## MgPtTe (F-43m), (331) surface
r²SCAN results
surface energy: 0.7 J/m2

## Ag₁₂Ge₆OS₁₂ (P1)
r²SCAN results
density: 5.28 g/cm³
energy above competing phases: 26 meV/atom
cohesive energy: 3.39 eV/atom